Computed values

compound, case, method, remark, ⁶⁷Zn quadrupole coupling C_Q (eQV_zz/h) [MHz]
a-InGaZnO4 model prepared by cooling at 270 K/ps, "Zn atom (bonded to 5 O; 3.88 Å from the defect) at interstitial H (charge -1; as H on metal; nearest metals Ga at 1.5 Å, Zn at 2.5 Å, In at 2.6 Å, Zn at 2.9 Å and In at 3.3 Å)", LAK on r²SCAN geometries, such values missed their lab check; a learned potential made the glass; usually not the lowest form at this charge, 29.4